Calculated properties

Crystal; Space group; Case; Theory; Remark; Isotropic ²⁷Al hyperfine coupling a [MHz]; Axial ²⁷Al hyperfine coupling b (A∥ = a + 2b) [MHz]
wurtzite AlN; P63mc; Ga on Al's site next to a vacancy of Al, charge 0, spin 3/2, about Cs symmetry, nucleus: Al with 4 N at 1.86 to 1.89 Å, 1.86 Å from the atom with the most spin, mean of 2 alike, the higher in isotropic coupling's size of 2 such; PBEsol on HSE06 geometries; the isotropic part lacks core polarization; -7.31; 0.37
theta-alumina; -; complex formed by the Al vacancy and a substitutional Hf impurity at the Al site (V_{Al}–Hf_{Al}), charge 0, spin 1, on the Al site with 4 O at a mean 1.77 Å and the Al site with 4 O at a mean 1.77 Å, about Cs symmetry, nucleus: Al with 4 O at 1.74 to 1.79 Å, 1.79 Å from the atom with the most spin, mean of 2 alike; r²SCAN on HSE06 geometries; "the ground state is unsure; the isotropic part lacks core polarization"; -13.6; 0.49